First-principles data

InBiSe2 (R3m) | HLE17 | calculated VBM–CBM gap: 0.89 eV
(100) InPd$_{7}$Ge$_{2}$ surface (I4/mmm, #139), 4.0 Å film | DFT (r2SCAN) | calculated VBM–CBM gap: 0.00 eV
(100) ordered Mg$_{0.4}$Hg$_{0.2}$Zn$_{0.4}$Te surface (Imm2, #44), 8.9 Å film | r2SCAN+rVV10 | calculated VBM–CBM gap: 2.13 eV
(110) SrH$_{4}$N$_{2}$ surface (I4$_{1}$/amd, #141), 7.7 Å film | rSCAN | calculated VBM–CBM gap: 2.94 eV
Ni7Ge2Si (I4/mmm), (100) surface, 3.6 Å film | hybrid DFT (HSE06) | calculated VBM–CBM gap: 0.00 eV
ReWSSe$_{3}$ (Pmn2$_{1}$, #31) | HSE06+D3(BJ) | calculated VBM–CBM gap: 0.00 eV
(11$\bar{2}$0) InYSe$_{2}$ surface (R3m, #160), 8.1 Å film | hybrid DFT (HSE06) | calculated VBM–CBM gap: 2.12 eV
Zr3TaN2 (Cmcm), (100) surface, 11.4 Å film | r2SCAN+D3(BJ)-ATM | calculated VBM–CBM gap: 0.00 eV
Bi$_{2}$InAu$_{3}$ (Cmcm, #63) | GAM | calculated VBM–CBM gap: 0.00 eV
Na2TiTeO6 (R-3) | hybrid DFT (HSE06) | calculated VBM–CBM gap: 3.68 eV
(100) In$_{2}$ZnAg$_{4}$ surface (C2/m, #12), 5.8 Å film | hybrid DFT (HSE06) | calculated VBM–CBM gap: 0.00 eV
RbFrO$_{4}$ (C2/m, #12) | hybrid DFT (HSE06) | calculated VBM–CBM gap: 0.00 eV
MgYTl, (10-10) film, about 13 Å thick | r2SCAN+rVV10 | calculated VBM–CBM gap: 0.00 eV
Pd$_{4}$Ti$_{3}$ (I4/mmm, #139) | hybrid DFT (HSE06) | calculated VBM–CBM gap: 0.00 eV
CoCaS$_{2}$ (Pmmn, #59) | hybrid DFT (HSE06) (remark: doubtful: a missing or small moment may come from starting with too little spin, or none) | calculated VBM–CBM gap: 0.00 eV
(0001) Cu$_{2}$Ni surface (P$\bar{3}$m1, #164), 6.1 Å film | hybrid DFT (HSE06) | calculated VBM–CBM gap: 0.00 eV
Sc2Pt5Zn (Pbam), (100) surface, 5.6 Å film | DFT (r2SCAN) | calculated VBM–CBM gap: 0.00 eV
VOBr$_{2}$ (Immm, #71), atomically thin sheet, 3 layers | HSE06+D3(BJ) | calculated VBM–CBM gap: 1.08 eV
(11$\bar{2}$0) ZnCuPt$_{2}$Sc$_{4}$ surface (R$\bar{3}$m, #166), 6.9 Å film | hybrid DFT (HSE06) | calculated VBM–CBM gap: 0.00 eV
(010) Mo$_{8}$W$_{3}$Nb surface (Cmmm, #65), 4.7 Å film | hybrid DFT (HSE06) | calculated VBM–CBM gap: 0.00 eV
(100) Cu$_{2}$Ag$_{5}$ surface (C2/m, #12), 14.2 Å film | DFT (LDA) | calculated VBM–CBM gap: 0.00 eV
(11$\bar{2}$0) In$_{2}$ScN$_{3}$ surface (P3m1, #156), 5.2 Å film | AM05 | calculated VBM–CBM gap: 0.71 eV
RhPtNi2 (I-4m2), (100) surface, 7.3 Å film | PBEsol+DMFT | calculated VBM–CBM gap: 0.00 eV
ordered Cd$_{0.8}$Zn$_{0.2}$Se$_{0.8}$S$_{0.2}$ (P1, #1) | PBEsol+D3(BJ) | calculated VBM–CBM gap: 0.76 eV
(010) CuGe$_{2}$As$_{3}$ surface (Imm2, #44), 17.7 Å film | HISS+SOC | calculated VBM–CBM gap: 0.00 eV
(11$\bar{2}$0) CuScSe$_{2}$ surface (P3m1, #156), 11.7 Å film | hybrid DFT (HSE06) | calculated VBM–CBM gap: 1.98 eV
Ga2TiO5 (Cmcm) | hybrid DFT (HSE06) | calculated VBM–CBM gap: 4.60 eV
LaAu2GaSi (P4/nmm), (100) surface, 4.3 Å film | r2SCAN+D3(BJ) | calculated VBM–CBM gap: 0.00 eV
(010) Y$_{6}$CSe$_{5}$ surface (C2/m, #12), 5.9 Å film | r2SCAN+SOC | calculated VBM–CBM gap: 0.00 eV
Sn$_{3}$TiS$_{7}$Se (Pm, #6), atomically thin sheet, 2 layers | HSE06+D3 | calculated VBM–CBM gap: 0.95 eV
TiSi$_{3}$O$_{8}$ (P3m1, #156) | evGW0@r2SCAN | calculated VBM–CBM gap: 8.36 eV
Mg$_{2}$PtGd$_{5}$La (Amm2, #38) | DFT (PBEsol) | calculated VBM–CBM gap: 0.00 eV